DFT results

At the ωB97M-V with measured sublimation enthalpies level, the reaction RhCp(CO)2(g) + 10 HCOOH(g) → Rh(s) + 17 CO(g) + 15/2 H2(g) + 5 H2O(g) (remark: this method missed its lab check) shows an enthalpy change of the reaction at 298 K of 9.20 eV.
At the rev-vdW-DF2//r2SCAN+rVV10 level, the reaction O-H* + AlMe2(OiPr) → O-AlMe2* + iPrOH (AlMe2(OiPr) = isopropoxodimethylaluminium) at a full inhibitor layer of aniline (bound by aniline + OH* → C6H6N* + H2O; 4.5 per nm²) on a-Al₂O₃ with a surface OH coverage of 7.2 per nm² (supercell area of 1.11 nm²) (remark: not checked against measurements; a higher saddle may lie on the way; one patch of a glass that a learned potential made; the slab has a lower form) shows a ΔE‡ relative to the separated reactants of 2.60 eV, an activation barrier relative to the adsorbed state of 3.06 eV and a change in transition-state energy due to the inhibitor (inhibited − uninhibited, most favorable site on each) of 4.75 eV.
According to rev-vdW-DF2, the reaction Ru(tmm)* → Ru(CH2C(CH)CH2)* + H* on Ru(0001) (tmm: trimethylenemethane) (remark: this method missed its lab check) has an intrinsic activation energy of the surface step, from the adsorbed reactant of 0.43 eV.
At the harmonic transition-state theory on rev-vdW-DF2 level, loss of one H atom from adsorbed HN(CH₃)₂ to the surface, forming N(CH₃)₂* and H*, on Si-terminated TiSi₂ (C54) (111) (remark: this method missed its lab check on barriers) shows a log10(k1/s⁻¹), forward step, T = 200 °C of 5.1, a log10(k1/s⁻¹), forward step, T = 300 °C of 6.4, a log10(k1/s⁻¹), forward step, T = 400 °C of 7.3, a log10 of the reverse reaction rate per site in s⁻¹ at unit coverages and 300 °C of 4.2 and a log10 of the fraction of gas-phase collisions with the surface that lead to reaction at 300 °C of -2.5.
At the r2SCAN + T-matrix and Boltzmann transport level, a Ni interstitial (Niᵢ) in m-HfO₂ (q = +2, defect density 1×10²⁰ cm⁻³, without phonon-carrier scattering, orientational average) (remark: this method missed its lab check on dopants that give free carriers; the defect's scattering is probably a little low; the host's anharmonic force constants fit less well than usual) shows a lattice thermal conductivity at room temperature with a boundary scattering length of 20 nm of 4.77 W m⁻¹ K⁻¹, a lattice thermal conductivity at room temperature with a boundary scattering length of 100 nm of 7.25 W m⁻¹ K⁻¹ and a lattice thermal conductivity at room temperature with a boundary scattering length of 1000 nm of 10.0 W m⁻¹ K⁻¹.
At the LAK ΔSCF on r2SCAN geometries level, an O atom (of a hydroxyl; neighbours Ga at 1.97 Å (which has 5 O), In at 2.22 Å (6 O), In at 2.48 Å (6 O); H at 0.978 Å; 0.98 Å from the defect) at an O vacancy holding two H (charge +2; as one H on metal and a hydroxyl; the missing O was bonded to 2 In and 2 Zn; nearest metals Zn at 1.7 Å, Zn at 1.9 Å, In at 2.9 Å, In at 3.4 Å and Ga at 3.5 Å) in amorphous InGaZnO₄ quenched at 270 K/ps (remark: a learned potential made the glass; includes a lasting rearrangement of the glass; without the cell's charged background, about 0.2 eV higher per unit of positive charge) shows a XPS chemical shift ΔEb of the O 1s level relative to its mean in the defect-free film of 1.62 eV.
At the scalar-relativistic MP2 level, the niobium–platinum neutral-atom pair in isolation (zero of energy at infinitely separated atoms, lowest electronic state obtained) (remark: not checked against measurements; lacks spin-orbit coupling, which matters here; far from CCSD(T), as second order isn't enough) shows a V(r = 1.6 Å) of 6.684 eV and a V(r = 1.8 Å) of -2.387 eV.
At the r2SCAN+rVV10 level, nonstoichiometric wurtzite-type ZnO in which 2.08% of the oxygen positions are left empty and uncompensated (Zn₄₈O₄₇ cell at zero stress, uniform ferroelectric switching through the h-BN-like structure) shows a mean distance moved by the anions relative to the cations of 1.249 Å and an effective charge of an anion over its travel of -2.04 e.
According to PBEsol, randomly placed Ir vacancies in IrSi in Pnma (6.0 per 100 lattice sites, or 12% of the Ir sites) has a Fermi-level DOS per atom of 0.30 states/(eV atom).
At the RPBE ΔSCF on r2SCAN+rVV10 geometries level, a surface Mo atom (bonded to O and 10 Mo, and to C of the adsorbate; 1.1 Å below the adsorbate-free surface's top heavy atom) beside intact adsorbed butanal on Mo(110) with half a monolayer of O adsorbed at three-fold hollows in a (2×1) pattern (at a coverage of 0.89/nm²) (remark: its lab check passed, but had no case like this) shows a binding energy of the Mo 3d5/2 photoemission line (zero at the Fermi level, calibrated using one measured line) of 228.10 eV and a molybdenum 3d5/2 core-electron binding energy shift (ΔCEBE) from the same level in the substrate of 0.21 eV.
At the HSE06 level, C replacing B (CB) in cubic BAs (neutral charge state with 1 unpaired electron) (remark: rough, as its electronic state depends on the k-points; the force constants are rough) shows an on-site spring constant k_min of carbon in the most compliant direction of 15.2 eV/Å², an intermediate principal value of the onsite force-constant tensor Φii of the carbon atom of 15.2 eV/Å² and an on-site force constant of C along the stiffest direction of 15.3 eV/Å².
At the B2GP-PLYP-D3(BJ)//ωB97X-D3(BJ) level, the gas-phase dissociative electron attachment e⁻ + Sn(O)Me2 → SnMe2 + O⁻ (remark: not checked against measurements) shows a 0 K thermochemical threshold energy of 2.29 eV.